Q: What does r2SCAN+rVV10 give for a free-standing (001) film of 6 cation layers cut from monoclinic (P21/c) Hf0.5Zr0.5O2 (Hf and Zr in alternate planes, 2×1 cell, bare, doped with 1 Ba for Hf and 1 O vacancy per 53 Å² cell, dopants in the second cation layer at the face with the lower vacuum level before doping) (remark: not checked against measurements)?
A: The solution energy (taking up rock-salt BaO and giving off monoclinic HfO2) is 0.563 eV per Ba and the change on doping in the vacuum-level step (face with the higher vacuum level before doping minus face with the lower vacuum level before doping) is 0.35 eV.

Task: estimate the harmonic transition-state theory on rev-vdW-DF2 result for the reaction Zr(CH3CH(CH2)CH3)F3* + H* → ZrF3* + CH3CH(CH3)CH3* on Al-terminated D023-ZrAl3(110) (remark: this method missed its lab check on barriers).
Answer: log10 of the forward rate constant in s⁻¹ (200 °C, per site at unit coverages) 0.0, log10 of the forward rate constant in s⁻¹ (300 °C, per site at unit coverages) 2.6, log10 of the forward rate constant in s⁻¹ (400 °C, per site at unit coverages) 4.4 and log10 of the backward rate constant in s⁻¹ (300 °C, per site at unit coverages) 4.1

Q: What does CCSD(T)//ωB97X-D3(BJ) give for the gas-phase dissociative ionization e⁻ + ZrCl3(O2CH) → ZrCl2(O2CH)⁺ + Cl + 2 e⁻ (remark: not checked against measurements)?
A: The thermochemical threshold energy at 0 K is 11.77 eV.

Q: What does r2SCAN ΔSCF on r2SCAN+rVV10 geometries give for a C atom (in C6H18N3Ti; bonded to 3 H and N; one of 2 alike) of the adsorbed product of the step N-Ti(NEtMe)3* + NH3 → N-Ti(NH2)(NEtMe)2* + HNEtMe (earlier: Ti(NEtMe)4 binds at N-H and loses NEtMe as HNEtMe) on fully NH-covered TiN(111), with NH on the N sites that continue the bulk lattice (adsorbate coverage of 1.08 per nm²) (remark: its lab check passed, but had no case like this; an idealized termination; the product may have lower forms; the hole is probably overscreened in this small cell)?
A: The core-level C 1s binding energy (from the Fermi level, calibrated to one measured line) is 285.91 eV.

Task: estimate the r2SCAN result for an O atom (bonded to 3 Ga; 3.26 Å from the defect) at an O vacancy (charge 0; the missing O was bonded to 2 In, 1 Ga and 1 Zn; nearest metals Zn at 1.4 Å, In at 1.8 Å, In at 2.3 Å, Ga at 2.7 Å and Ga at 3.8 Å) in a-InGaZnO (In:Ga:Zn = 2:3:1) (remark: not checked against measurements; a learned potential made the glass; with the core hole its sign may differ).
Answer: initial-state O 1s binding-energy shift (relative to its element's mean in the defect-free film) 0.75 eV and initial-state O 1s binding-energy shift (relative to the same atom without the defect) 0.00 eV

Task: estimate the r2SCAN result for a defect pair of an arsenic-site vacancy and a magnesium atom occupying a gallium lattice site (V_{As}–Mg_{Ga}) in zinc blende GaAs (F-43m) (in the q = 0 charge state) (remark: such values missed their lab check, which had only other elements; one k-point can split like atoms by about 0.3 eV).
Answer: initial-state Ga 2p binding-energy shift from the perfect crystal (one atom 2.5 Å from the defect's centre) 0.33 eV, initial-state Ga 2p binding-energy shift from the perfect crystal (mean over 2 atoms 3.1 Å from the defect's centre) 0.63 eV and initial-state Ga 2p binding-energy shift from the perfect crystal (mean over 2 atoms 4.2 Å from the defect's centre) -0.22 eV

Task: estimate the PBEsol result for a chromium atom occupying a hafnium lattice site (Cr_{Hf}) in monoclinic HfO2 (net charge: -1, number of unpaired electrons: 3).
Answer: distance from Cr to O (the 7th nearest O) 2.70 Å and stretching force constant between Cr and O (the 7th nearest O) -1.2 eV/Å²

Q: What does ωB97M-V//ωB97X-D3(BJ) give for the formation of IrH2(NH2)(PF3)3 from IrH(PF3)3 and NH3 by gas-phase oxidative addition (remark: this method missed its lab check on activation energies; the saddle lies below the product; strong spin-orbit coupling is left out)?
A: The activation enthalpy at 298 K (from separated reactants, singlet path) is 83.2 kJ/mol.